crystal, space group, method, result
Ga2Sr2BaGe2, Immm, r2SCAN meta-GGA, Ba 5p orbital occupancy per atom 6.0; centroid of the occupied Ba 5p PDOS (EF = 0) -13.53 eV; Ga 4s orbital occupancy per atom 1.2; centroid of the occupied Ga 4s PDOS (EF = 0) -6.52 eV; Ga 4p orbital occupancy per atom 2.5; centroid of the occupied Ga 4p PDOS (EF = 0) -2.61 eV
Pd3MnSr2Ge4, P-4m2, r2SCAN meta-GGA, Ge 4p orbital occupancy per atom 3.1; centroid of the occupied Ge 4p PDOS (EF = 0) -2.81 eV
K2SrInAs2, Pmc21, r2SCAN+rVV10, K 3p orbital occupancy per atom 6.0; centroid of the occupied K 3p PDOS (EF = 0) -15.68 eV; In 5s orbital occupancy per atom 1.3; centroid of the occupied In 5s PDOS (EF = 0) -5.75 eV; In 5p orbital occupancy per atom 2.0; As 4s orbital occupancy per atom 1.7
CaV3O7, Pnma, r2SCAN+U, V 3d orbital occupancy per atom 3.0; VBM-referenced center of mass of the occupied V 3d partial DOS -3.48 eV; O 2p orbital occupancy per atom 4.9; VBM-referenced center of mass of the occupied O 2p partial DOS -3.97 eV